Li3 S3 Sc2 Te3 Y1 (P31m) by MS2 -> volume 24.6 Å3/atom